DFT results

cubic PbVO3 by DFT-LDA (remark: doubtful: a missing or small moment may come from starting with too little spin, or none) -> magnetic moment 0.0 μB/atom
NbVCo3Cu3 (space group P-4m2) by BLYP -> magnetic moment 0.2 μB/atom